First-principles data

Task: estimate the DFT-r2SCAN result for HfO(ClO2)2 [I212121, orthorhombic].
Answer: calculated minimum direct band gap 2.81 eV

Task: estimate the DFT-r2SCAN result for T2-MgAl2C2 [P-3m1, trigonal].
Answer: calculated minimum direct band gap 3.39 eV